DFT results

| compound | space group | case | functional | density of states within about 0.4 eV of the Fermi level [states/eV per atom] |
|---|---|---|---|---|
| Y$_2$PdGa | Fm-3m | lanthanum-on-yttrium substitution ($\mathrm{La_{Y}}$), sublattice concentration 1/16 | r2SCAN | 0.583 |